Simulation summary

[TASK on r2SCAN+rVV10 geometries] shorted metal-ferroelectric-metal structure of Pca2_1 ZrO₂(001) with Ir(111) as top and bottom electrodes, 8 cation layers, mismatch taken up by straining the fcc Ir, abrupt interfaces, no domain walls, P = 0 taken at cubic fluorite (remark: not checked against measurements; the electrode is strained by up to 6.2%): out-of-plane E-field in the film (negative if depolarizing) = -0.2 MV/cm